r²SCAN predicts that monoclinic Ba₂Ca₃Si₂N₆ (C2/c) has an energy above competing phases of -4 meV/atom.
r²SCAN, with faces that a learned potential relaxed and DFT didn't predicts that monoclinic CaTi₄Sn₃O₁₂ (P2₁/m) has a formation energy of a 5 nm particle, from slabs that a learned potential relaxed and DFT didn't of -2.638 eV per atom.
Experiment gives ZnI2 (I41/acd) a cohesive energy of 1.91 eV per atom (heats of formation). Experiment gives ZnI2 (hexagonal) a density of 4.7364 g/cm³ (298 K). r²SCAN+rVV10 predicts that triclinic ZnI₂ (P1) has a density of 4.93 g/cm³ and a cohesive energy of 2.16 eV/atom.
HSE06 predicts that orthorhombic KGe₃P₃ (Pbam) has a computed least direct gap of 2.08 eV.
the study of adsorption in HSE06 (starting from r²SCAN's structures) predicts that rhombohedral NbVC₂(10-14) surface (R-3m) has an adsorption energy of H by HSE06 of 0.08 eV.
As measured, FeO (wustite, Fm-3m) has a formation enthalpy of -63.7 kcal/mol, or -1.38 eV/atom (298 K). r²SCAN+U+rVV10 gives tetragonal FeO (I4/mmm) a formation energy of -1.43 eV per atom.
In the lab, Ni3Sn (P63/mmc) shows a formation enthalpy of -97.3 kJ/mol (298 K). r²SCAN gives orthorhombic Ni₃Sn (Pmmn) a formation energy of -0.12 eV per atom.
G0W0 with the Bethe-Salpeter equation (from r²SCAN) predicts that monoclinic Ca₂CdO₃ (C2/m) has an energy of the lowest direct exciton by G0W0 and the Bethe-Salpeter equation of 4.41 eV and a computed binding energy of the exciton that the optical gap counts of 0.30 eV.
r²SCAN gives monoclinic KMo₂O₅ (C2/m) a shear modulus of 61 GPa and a Young's modulus of 155 GPa.
r²SCAN gives trigonal Ni₁₅Au₆Si(0001) surface (P3) (slab: large) an adsorption energy of O by r2SCAN of 2.66 eV, an adsorption energy of OOH by r2SCAN of 4.44 eV and an adsorption energy of O less that of OOH by r2SCAN of -1.78 eV.
r²SCAN+rVV10, for its lowest face predicts that monoclinic Na₂Si₇As₆ (C2/m) has a surface energy of 0.31 J/m² and an ionisation energy of the face of 4.96 eV.
r²SCAN+rVV10 predicts that tetragonal CuMg₄O₅ (I4/m) has a density of 4.31 g/cm³, an energy above competing phases of 44 meV/atom and a cohesive energy of 5.10 eV/atom.
r²SCAN gives the (10-1) surface of BiSc3S6 (P21/m) a surface energy of 0.46 J/m².
r²SCAN gives hexagonal Ni₃Ga₂Al(30-31) surface (P-6m2) (non-spin-polarized) a surface energy of 1.84 J/m².
the study of adsorption in HSE06 (starting from r²SCAN's structures) gives the (100) surface of Co4Sc3Cr2V3O16 (P21) an adsorption energy of CO by HSE06 of -1.26 eV.
r²SCAN+rVV10 gives Ti5Re4Hg3 (P4/mmm) a bulk modulus of 142 GPa.